Task: estimate the r²SCAN0 result for Sr8Ca7CrO16 (space group P-1).
Answer: ΔH_f -2.95 eV atom⁻¹

Task: estimate the HSE06 result for luzonite-type In₀.₂₅Ga₀.₇₅N.
Answer: ΔH_f -0.35 eV atom⁻¹

Task: estimate the r²SCAN+rVV10 result for B₆O₂RbSc₄ (space group R3̄m, No. 166).
Answer: ΔH_f -1.51 eV atom⁻¹

Q: What does r²SCAN give for SrZnSbF (space group P4/nmm)?
A: The ΔH_f is -1.98 eV atom⁻¹.

Task: estimate the r²SCAN result for Bi₄C₃In₂Zr₆ (space group C2/m, No. 12).
Answer: ΔH_f -0.64 eV atom⁻¹

Q: What does r²SCAN give for Ni2Zn3Ga (space group P-3m1)?
A: The ΔH_f is -0.20 eV atom⁻¹.

Task: estimate the r²SCAN result for Mg3AsI3 (space group P-3m1).
Answer: ΔH_f -1.06 eV atom⁻¹

Task: estimate the r²SCAN+rVV10 result for BaBiGeIMg₃ (space group P3̄m1, No. 164).
Answer: ΔH_f -0.83 eV atom⁻¹

Task: estimate the r²SCAN+rVV10 result for BeSnP2 (space group I-42d).
Answer: ΔH_f -0.30 eV atom⁻¹

Task: estimate the r²SCAN+rVV10 result for BeCdTe₄Zn₂ (space group P4̄2m, No. 111).
Answer: ΔH_f -0.48 eV atom⁻¹

Task: estimate the r²SCAN+rVV10 result for BaSrSi4 (space group Pnma).
Answer: ΔH_f -0.45 eV atom⁻¹

Q: What does r²SCAN give for AgHgMgSe₄Tl (space group I4̄, No. 82)?
A: The ΔH_f is -0.54 eV atom⁻¹.

Q: What does HSE06 give for zeta-vanadium(V) oxide (space group C2/m, No. 12)?
A: The ΔH_f is -2.32 eV atom⁻¹.
As measured, V2O5 (Pmmn) has a formation enthalpy of -373 kcal/mol (298 K).

Q: What does r²SCAN give for tetragonal MgO₆Sr₂Te?
A: The ΔH_f is -2.57 eV atom⁻¹.

Task: estimate the r²SCAN result for Mg₄NiO₅ (space group Fdd2, No. 43).
Answer: ΔH_f -2.54 eV atom⁻¹

Task: estimate the r²SCAN result for Cu₄Ni₈Sc₅Sn₁₂Zr₇ (space group Pm, No. 6).
Answer: ΔH_f -0.70 eV atom⁻¹

Q: What does PBE0 give for BeO₃Si (space group Ibam, No. 72)?
A: The ΔH_f is -2.89 eV atom⁻¹.

Task: estimate the r²SCAN result for ordered ScHf₀.₅Ti₀.₅Ir₂ (space group Immm, No. 71).
Answer: ΔH_f -1.02 eV atom⁻¹

Q: What does r²SCAN give for Ag₂O₅SiZr (space group Pnma, No. 62) (no spin)?
A: The ΔH_f is -2.28 eV atom⁻¹.

Q: What does r²SCAN+U give for Co₃F₆O₆Sb₄ (space group R3, No. 146)?
A: The ΔH_f is -1.91 eV atom⁻¹.

Q: What does r²SCAN give for B₂HfO₅ (space group Pbcn, No. 60)?
A: The ΔH_f is -2.99 eV atom⁻¹.

Q: What does r²SCAN give for In₃O₂Pr₇ (space group Cmmm, No. 65)?
A: The ΔH_f is -1.36 eV atom⁻¹.

Q: What does r²SCAN give for Ir₂Ru₅V (space group Amm2, No. 38)?
A: The ΔH_f is -0.21 eV atom⁻¹.

Task: estimate the r²SCAN result for RhPtSb2 (space group Pnnm).
Answer: ΔH_f -0.47 eV atom⁻¹